First-principles data

Compound & Space group & Method & Result \\
\hline
EuLi$_2$SiS$_4$ & No. 121 & DFT (r2SCAN) & nearest-neighbour bond length d(Si–S) 2.13 Å; nearest-neighbour bond length d(Li–S) 2.45 Å; nearest-neighbour bond length d(Eu–S) 3.07 Å \\
PdAsO$_4$ & No. 15 & DFT (r2SCAN) & nearest-neighbour bond length d(As–O) 1.69 Å; nearest-neighbour bond length d(Pd–O) 1.92 Å \\